Calculated properties

According to PBE, an ultrathin sheet of Ge1 Mg1 O6 Ti2 (remark: doubtful: it includes the strain energy of another functional's geometry) has an alloy formation energy referenced to the corresponding GeTiO3 and MgTiO3 sheets of -33.05 meV/atom.